sulfur replacing silicon at site 3 (surrounded by 3 Ti and 3 Si) in atomic plane 2 of sample 11 of an amorphous Ti0.50Si0.50 contact on silicon by r²SCAN (our DFT code, on VASP's structure, k points: 4) => segregation energy from the bulk -2.27 eV, shift of the electron barrier -0.045 eV
B-on-Ge substitutional defect with 5 Ti and 1 Ge neighbours in the amorphous Ti0.50(Si,Ge)0.50 overlayer on Si0.5Ge0.5 (contact sample 13, site 1) by r²SCAN (VASP, relaxed) => segregation energy from the bulk -0.14 eV, shift of the electron barrier 0.128 eV, volume added by the dopant 0.877 Å³